Simulation summary

## Gd4Ir3 (I-43d)
GGA-PBE results
formation energy per atom: -0.70 eV per atom

## Tl2Ag3InTe4 (Pmn21)
GGA-PBEsol results
density: 7.89 g/cm^3

## Li2Eu2Te3 (R-3m)
GGA-PBE results
volume: 30.0 Å³/atom

## TaNiP (P-62m)
r²SCAN results
volume: 12.8 Å³/atom

## NaMn3Nb4O12 (Im-3)
PBE+U results
formation energy per atom: -2.58 eV per atom

## Tl3InCl6 (P-1)
HSEsol results
calculated E_gap: 3.99 eV

## Ti5Mo5Ge2B4 (Cm)
r²SCAN results
formation energy per atom: -0.67 eV per atom

## VPO4·H2O (C2/c)
r2SCAN+rVV10 results
current spin polarization P (maximized over direction): 0.0 %
maximum altermagnetic spin splitting: 0.00 eV
mean altermagnetic spin-splitting energy ⟨ΔE⟩: 0.000 eV
E(lowest non-altermagnetic order) − E(lowest altermagnetic order): -2.8 meV per magnetic atom